Li₂Ba₂TcO₆ (No. 166)
functional: DFT (r2SCAN)
site-projected magnetic moment of Tc: 0.56 Bohr magnetons

C₁₂H₈MnN₂O₄ (No. 15)
functional: r2SCAN+rVV10
volume: 9.6 Å³ per atom

Ca₃In₂ (No. 15)
functional: DFT (r2SCAN)
minimum In–In interatomic distance: 2.89 Å
NN Ca–In separation: 3.22 Å

YCmSe₃ (No. 63)
functional: r2SCAN+rVV10
NN Y–Se separation: 2.78 Å
shortest Cm–Se bond length: 2.88 Å

Cs2KTlCl6 (Fm-3m)
functional: r2SCAN+rVV10
electron effective mass: 0.64 m₀

Pd2Pt5Al (I4/mmm)
functional: DFT (r2SCAN)
imaginary part of the interband dielectric function at 0.5 eV: 96
imaginary part of the interband dielectric function at 0.75 eV: 78
imaginary part of the interband dielectric function at 1 eV: 76
imaginary part of the interband dielectric function at 1.25 eV: 55
imaginary part of the interband dielectric function at 1.5 eV: 42
imaginary part of the interband dielectric function at 2 eV: 29

CaSc₃Ru₂ (No. 123)
functional: DFT (r2SCAN)
Ca 3d projected DOS at the Fermi level (states/eV per Ca atom): 0.66
Sc 3d projected DOS at the Fermi level (states/eV per Sc atom): 0.47
Ru 4d projected DOS at the Fermi level (states/eV per Ru atom): 0.19

PdAuTe4 (P2/m)
functional: r2SCAN+rVV10
450 nm reflectance: 68 %
550 nm reflectance: 72 %
633 nm reflectance: 73 %
650 nm reflectance: 73 %

Y₂Pd₅Zn₂In (No. 127)
functional: DFT (r2SCAN)
g(EF): 0.45 per eV per atom

PdVTe₂ (No. 53)
functional: r2SCAN+rVV10
g(EF): 0.36 per eV per atom

Hf₃CSb (No. 63), 121Sb Mössbauer spectrum
functional: DFT (r2SCAN)
isomer shift (IS) at the Sb site relative to InSb: 2.27 mm/s
quadrupole coupling eQV_zz at the Sb site: 2.89 mm/s
main component Vzz of the EFG tensor at Sb: -6.58 ×10²¹ V/m²
Sb quadrupolar asymmetry parameter ηQ: 0.82

cubic potassium aluminate
functional: DFT (r2SCAN)
modulus of rigidity (G): 41.0 GPa
tensile modulus: 108 GPa
Poisson ratio (ν): 0.32
density: 2.56 g/cc
inverse volume compressibility: 99.5 GPa
A^U: 3.8

Cr₂V₂OF₆ (No. 227)
functional: r2SCAN+U
formation energy relative to the convex hull: 169 meV per atom
density: 4.28 g/cc

RbAg₃Te₂ (No. 12)
functional: r2SCAN+rVV10
electron effective mass perpendicular to the ab plane: 0.13 m₀
electron effective mass along [100]: 0.22 m₀
electron effective mass along [010]: 0.24 m₀

Sc2IrZn16 (R3m)
functional: DFT (r2SCAN)
unscreened plasma energy of the conduction electrons: 3.23 eV
lowest principal unscreened plasma frequency: 3.03 eV
lowest plasmon excitation energy: 13.28 eV
Q_LSP (−ε′/ε″) at 633 nm: 0.10
total solar absorptance of an opaque surface: 36 %
T_vis of a 10 nm film: 22 %

MnPS (No. 31)
functional: DFT (r2SCAN)
elastic tensor component C44: 54.8 GPa
elastic tensor component C55: 32.6 GPa
elastic tensor component C66: 41.8 GPa

Ba2SrCa6 (C2/m)
functional: DFT (r2SCAN)
ΔEf: 0.01 eV/atom

La₃Ni₇Al₂ (No. 166)
functional: DFT (r2SCAN)
⟨q_Bader⟩(La): 1.22 e
⟨q_Bader⟩(Ni): -0.93 e
⟨q_Bader⟩(Al): 1.42 e

NbVTe₄ (No. 10)
functional: r2SCAN+rVV10
ΔEf: -0.48 eV/atom

CsHg₂VCl₈ (No. 2)
functional: r2SCAN+rVV10
V quadrupolar coupling constant CQ (absolute value): 8.94 MHz
highest V NQR frequency: 1.87 MHz

Cd₂AsCl₂ (No. 14)
functional: r2SCAN+rVV10
effective electron mass at 6° to the [101̄] direction: 0.33 m₀
electron effective mass along [010]: 0.54 m₀
effective electron mass at 3° to the [101] direction: 0.67 m₀

AcBeGeH (No. 156)
functional: DFT (r2SCAN)
energy offset between the first and second valence bands: 0.00 eV

RbTlW₂O₈ (No. 164)
functional: DFT (r2SCAN)
ab-plane hole mass: 4.2 m₀
c-axis hole mass mh,c: 5.1 m₀

C₁₃H₁₈BrClO₃ (No. 4)
functional: hybrid DFT (HSE06)
calculated lowest direct bandgap: 5.47 eV
calculated band-gap energy (incl. SOC): 5.42 eV

BaSr2Re2O9 (R-3m)
functional: DFT (r2SCAN)
NN Re–O separation: 1.83 Å
NN Sr–O separation: 2.62 Å
NN Ba–O separation: 2.74 Å

K₂TiBr₂Cl₄ (No. 139)
functional: r2SCAN+rVV10
formation energy relative to the convex hull: 5 meV per atom
cohesion energy: 3.65 eV/atom
density: 2.93 g/cc

Ba₃Ru₂OsO₉ (No. 166)
functional: DFT (r2SCAN)
calculated bandgap: 0.00 eV

cesium iodide (CsI) (No. 225)
functional: r2SCAN+rVV10
electron effective mass: 0.36 m₀
experiment: CsI (CsCl type, Pm-3m): electron mass 0.42 m_e (band mass, not polaron mass)

ScSbTe₃ (No. 62)
functional: r2SCAN + SOC
r2SCAN Eg w/ SOC: 0.71 eV

Sc₃Au (No. 62)
functional: DFT (r2SCAN)
mean Sc Bader volume: 14.6 Å³
mean Au Bader volume: 39.7 Å³

ScIr2SiB (I4mm)
functional: DFT (r2SCAN)
g(EF): 0.26 per eV per atom

TiAl₂Ge (No. 139)
functional: DFT (r2SCAN)
mean Ti Bader volume: 11.4 Å³
mean Al Bader volume: 14.6 Å³
mean Ge Bader volume: 21.4 Å³